First-principles data

AgKCsSb(1 1 0) surface [No. 40], film thickness 12.8 Å
functional: DFT (PBEsol)
remark: doubtful: the gap is so narrow that the bands may be crossed or inverted
calculated smallest direct gap: 0.089 eV

SnSi2As4 [No. 111], indium substituting for tin (In_{Sn}), 1 out of 4
functional: TM
remark: doubtful: it includes the strain energy of another functional's geometry
substitution energy: 0.27 eV

YSeF [P63/mmc], (10-10) surface, 3.5 Å film
functional: DFT (r2SCAN)
electron affinity: 3.34 eV

rock-salt SrS [Fm-3m], (110) surface, 6.3 Å film
functional: hybrid DFT (HSE06)
calculated smallest direct gap: 2.218 eV
observed: bulk SrS (NaCl type, Fm-3m): smallest direct gap 4.83 eV (single crystal, 2 K, direct gap at X point)

CaNi6As4 [P-6m2], Zn substituting for Ni (11-fold site), 1 in 18
functional: AM05
density of states within about 0.4 eV of the Fermi level: 0.598 states/eV per atom

Sn8AgAu6 [No. 148]
functional: PET-OMat-S (machine-learned potential)
volume: 24.8 Å³/atom

Pt2Mo5Ti [No. 115], tungsten substituting for titanium (W_{Ti}), 1 out of 4
functional: OFR2
density of states within about 0.4 eV of the Fermi level: 1.024 states/eV per atom

InBi (indium bismuthide) [No. 59]
functional: DFT (PBEsol)
density of states within about 0.2 eV of the Fermi level: 0.486 states/eV per atom
mean Fermi velocity: 9.798 10⁵ m/s

PdCoY4(0 0 1) surface [No. 15], film thickness 10.2 Å
functional: r2SCAN+rVV10
work function: 3.05 eV

D019 Ir3W
functional: vdW-DF3-opt1
density of states within about 0.4 eV of the Fermi level: 0.580 states/eV per atom

BaSrGe4Sb4 [P2/m]
functional: DFT-LDA
remark: doubtful: it includes the strain energy of another functional's geometry
energy of formation: -0.30 eV/atom

BaMgAg [Pnma], (001) surface, 17.9 Å film
functional: r2SCAN+SOC
remark: doubtful
density of states within about 0.2 eV of the Fermi level: 0.723 states/eV per atom